[LAK on r²SCAN geometries] amorphous InGaZnO4 generated with a cooling rate of 270 K/ps, O atom (bonded to 2 Ga and 1 Zn; 3.44 Å from the defect) at interstitial H (charge +1; as a hydroxyl; nearest metals Ga at 2.3 Å, Ga at 2.5 Å, In at 3.2 Å, Ga at 3.4 Å and In at 3.5 Å) (remark: such values missed their lab check; a learned potential made the glass; includes a lasting rearrangement of the glass): electric quadrupole coupling constant C_Q of the O-17 nucleus = -4.04 MHz